formula	symmetry	functional	result
Cu$_{6}$HfSc	Pmm2, #25	r2SCAN	nearest-neighbour Cu–Cu distance 2.51 Å; first-neighbor distance r(Hf–Cu) 2.67 Å; first-neighbor distance r(Sc–Cu) 2.67 Å
La4TiO4Se4	C2/m	r2SCAN	mean Bader charge on lanthanum atoms 2.03 e; mean Bader charge on titanium atoms 1.99 e; mean Bader charge on oxygen atoms -1.32 e; mean Bader charge on selenium atoms -1.20 e
CrVW$_{4}$	P4/mmm, #123	r2SCAN	first-neighbor distance r(W–Cr) 2.64 Å; first-neighbor distance r(V–W) 2.67 Å
Cl$_{6}$HTlV	P1, #1	r2SCAN+U+rVV10	saturation magnetic polarisation J$_{s}$ 0.051 T